{"formula": "dissociation of Mo(HCl)(NH)Cl₃* into Mo(NH)Cl₃* and HCl* on Mo/N-terminated β-Mo₂N(001)", "xc": "harmonic transition-state theory on rev-vdW-DF2", "remark": "this method missed its lab check on barriers; the program warned about an electronic state; only an estimate, as no saddle converged", "log10 of the backward rate constant in s⁻¹ (300 °C, per site at unit coverages)": 8.4}
{"formula": "Langmuir–Hinshelwood step N₂H₄* + O* → NH₂NH* + OH* on the (0001) surface of Ru precovered with 5.9 O per nm²", "case": "1.02 nm² cell", "xc": "harmonic transition-state theory on rev-vdW-DF2", "remark": "this method missed its lab check on clean surfaces' barriers", "log10 of the backward rate constant in s⁻¹ (300 °C, per site at unit coverages)": 9.1}
{"formula": "the reaction Nb(CH3)3Cl2* + H* → Nb(CH3)2Cl2* + CH4* on Si-terminated NbSi2(10-12)", "xc": "harmonic transition-state theory on r2SCAN+rVV10//rev-vdW-DF2", "remark": "the same calculation in rev-vdW-DF2 missed its lab check on barriers; the surface itself rearranges", "log10 of the backward rate constant in s⁻¹ (300 °C, per site at unit coverages)": -8.4}
{"formula": "reaction tmeda* → CH3N(CH2)CH2CH2N(CH3)CH3* + H* on Al/Ni-terminated NiAl(110)", "case": "tmeda: tetramethylethylenediamine", "xc": "harmonic transition-state theory on RPBE//rev-vdW-DF2", "log10 of the backward rate constant in s⁻¹ (300 °C, per site at unit coverages)": 5.8, "log10 of the reaction probability per collision from the gas (300 °C)": -19.8}
{"formula": "the reaction MoO2Cl* → MoOCl* + O* on Mo(110) precovered with 8.0 O per nm²", "case": "1.12 nm² cell", "xc": "harmonic transition-state theory on RPBE//rev-vdW-DF2", "remark": "the barrier may be too high, as the path starts above the reactants' lowest state; the saddle has no imaginary mode on a rigid slab; the layer rearranges into a higher form than its reference, and a lower one may exist", "log10 of the backward rate constant in s⁻¹ (300 °C, per site at unit coverages)": 5.1}
{"formula": "conversion of surface-bound Me-amd and H₂O₂ into surface-bound HMe-amd and OOH on copper (111)", "case": "HMe-amd: N,N'-dimethylacetamidine, Me-amd: N,N'-dimethylacetamidinate", "xc": "harmonic transition-state theory on rev-vdW-DF2", "remark": "this method missed its lab check on barriers", "log10 of the backward rate constant in s⁻¹ (300 °C, per site at unit coverages)": 11.9}
{"formula": "elementary step SiHI* → SiI* + H* on Si-terminated MoSi₂(10-11) (hexagonal phase)", "xc": "harmonic transition-state theory on RPBE//rev-vdW-DF2", "remark": "no saddle was found on the path", "log10 of the backward rate constant in s⁻¹ (300 °C, per site at unit coverages)": 7.8}
{"formula": "the reaction Ta(NH)I3* + H* → Ta(NH)I2* + HI* on N-terminated ε-TaN(10-11)", "xc": "harmonic transition-state theory on rev-vdW-DF2", "remark": "this method missed its lab check on barriers; probably too high; only an estimate, as no saddle converged; a reactant or product has no intact minimum", "log10 of the backward rate constant in s⁻¹ (300 °C, per site at unit coverages)": -4.2}
{"formula": "CH₃C(CH₂)CH₃(a) → CH₃CCH₃(a) + CH₂(a) at the Si-terminated WSi₂(112) surface, tetragonal polymorph", "xc": "harmonic transition-state theory on optB88-vdW//rev-vdW-DF2", "remark": "the same calculation in rev-vdW-DF2 missed its lab check on barriers; the surface itself rearranges", "log10 of the backward rate constant in s⁻¹ (300 °C, per site at unit coverages)": 2.8}
{"formula": "SiH₂Cl(a) → SiHCl(a) + H(a) on the Rh(211) facet", "xc": "harmonic transition-state theory on RPBE//rev-vdW-DF2", "log10 of the backward rate constant in s⁻¹ (300 °C, per site at unit coverages)": 10.1}
{"formula": "cyclo[CH₂CH₂CH₂CH₂CH₂]* to cyclo[CH₂CH₂CH₂CH₂CH]* + H* over Ru/Si-terminated CsCl-type RuSi(110)", "xc": "harmonic transition-state theory on RPBE//rev-vdW-DF2", "log10 of the backward rate constant in s⁻¹ (300 °C, per site at unit coverages)": 8.8, "log10 of the reaction probability per collision from the gas (300 °C)": -17.1}
{"formula": "the reaction Ta(CH3CH(CH2)CH3)Cl4* → TaCl4* + CH3CH(CH2)CH3* on Al-terminated Al3Ta(110)", "xc": "harmonic transition-state theory on optB88-vdW//rev-vdW-DF2", "remark": "the same calculation in rev-vdW-DF2 missed its lab check on barriers; the program warned about an electronic state", "log10 of the backward rate constant in s⁻¹ (300 °C, per site at unit coverages)": -1.0}